DFT results

Formula & System & Theory & Remark & Smallest-magnitude ¹¹⁹Sn A-tensor principal component [MHz] & Intermediate-magnitude principal value of the ¹¹⁹Sn hyperfine tensor [MHz] & Principal ¹¹⁹Sn hyperfine coupling constant of largest magnitude [MHz] \\
\hline
cassiterite (tin dioxide) & $\mathrm{Ni_{Sn}}$ center, charge -1, spin 3/2, about D2h symmetry, nucleus: Sn with 6 O at 2.03 to 2.09 Å, 3.68 Å from the atom with the most spin, mean of 4 alike & HSE06 & the ground state is unsure; the isotropic part lacks core polarization & 0.07 & -0.71 & -5.39 \\